Q: What does HSE06-D3(BJ)//r2SCAN+rVV10 give for the ligand transfer F* + TiCl4 → Cl* + TiFCl3, which hands Cl to a top Zr atom (originally bonded to 6 F) on ZrF4(100) in the β phase (1.54 nm² cell) (remark: r2SCAN+rVV10 missed its lab check on barriers; a higher saddle may lie on the way; a lower path may exist; the saddle may be that of another motion)?
A: The activation barrier (from the adsorbed state) is 0.43 eV, the transition-state energy (relative to the separated reactants) is -0.49 eV, the reverse barrier (from the adsorbed products) is 0.05 eV and the overall barrier (largest rise from any state to a later one, desorption included) is 0.95 eV.

Task: estimate the optB88-vdW//r2SCAN+rVV10 result for the reaction Hf(OiPr)4 → Hf(OiPr)3* + OiPr* (Hf(OiPr)4 = tetraisopropoxohafnium) on bare Ru(0001) (1.57 nm² cell) (remark: r2SCAN+rVV10 missed its lab check on barriers; the saddle may be that of another motion).
Answer: activation barrier (from the adsorbed state) 0.56 eV and transition-state energy (relative to the separated reactants) -2.33 eV

Task: estimate the optB88-vdW//r2SCAN+rVV10 result for the reaction BuSH → SBu* + H* (by S-H scission; BuSH = butanethiol) on bare Cu(110) slab (1.08 nm² cell) (remark: r2SCAN+rVV10 missed its lab check on barriers).
Answer: activation barrier (from the adsorbed state) 0.33 eV and transition-state energy (relative to the separated reactants) -0.77 eV

Task: estimate the optB88-vdW//r2SCAN+rVV10 result for the reaction RuCp2 → C10H9Ru* + H* (by C-H scission, on the surface's metal atoms; RuCp2 = bis(cyclopentadienyl)ruthenium) at a full inhibitor layer of bis(dimethylamino)dimethylsilane (bound by SiMe2(NMe2)2 → SiC4H12N* + C2H6N*; 1.1 per nm²) on TiN(100) (clean surface) (1.78 nm² cell) (remark: not checked against measurements; its electronic state is in doubt).
Answer: activation barrier (from the adsorbed state) 1.90 eV

Q: What does r2SCAN+rVV10 give for the reaction MoCl5 → MoCl4* + Cl* on amorphous WO3 with 4.1 OH per nm² (a model of tungsten's native oxide) (1.46 nm² cell) (remark: this method missed its lab check on barriers; one patch of a glass that a learned potential made; the saddle may be that of another motion)?
A: The activation barrier (from the adsorbed state) is 0.70 eV and the transition-state energy (relative to the separated reactants) is -0.74 eV.

Q: What does optB88-vdW//r2SCAN+rVV10 give for the reaction C5H7O2* + H* → Hacac at a full inhibitor layer of acetylacetone (enol) (bound by Hacac + OH* → C5H7O2* + H2O; 3.1 per nm²) on amorphous Ta2O5 surface with an OH density of 4.7 nm⁻² (1.27 nm² cell) (remark: r2SCAN+rVV10 missed its lab check on layers' densities and losses; a higher saddle may lie on the way; one patch of a glass that a learned potential made; other bonds change too; the slab has a lower form)?
A: The activation barrier is 1.20 eV.

Q: What does rev-vdW-DF2//r2SCAN+rVV10 give for the reaction TiCl4 → TiCl3* + Cl* (dissociative adsorption) on O-precovered Mo(110) (0.5 ML, 3-fold hollows, 2×1 overlayer) (1.12 nm² cell) (remark: r2SCAN+rVV10 missed its lab check on barriers; a higher saddle may lie on the way; the saddle covers only a later part of the step)?
A: The activation barrier (from the start of the path) is 0.00 eV, the transition-state energy (relative to the separated reactants) is -1.74 eV and the reverse barrier is 0.40 eV.

Task: estimate the HSE06-D3(BJ)//r2SCAN+rVV10 result for the reaction MoO2Br* + H2 → MoHO2* + HBr on methyl-modified amorphous SiO2 (SiOCH surrogate, 2.8 Si-CH3 and 1.4 OH groups/nm²) with O-H* converted to O-MoO2Br* by MoO2Br2 through HBr elimination (1.45 nm² cell) (remark: not checked against measurements; one patch of a glass that a learned potential made; the slab may have a lower form).
Answer: activation barrier (from the adsorbed state) 1.50 eV, transition-state energy (relative to the separated reactants) 1.42 eV, reaction energy (from the separated reactants to the adsorbed products) 1.05 eV, reaction energy (from the separated reactants to the separated products) 1.47 eV and desorption energy of the gaseous product 0.42 eV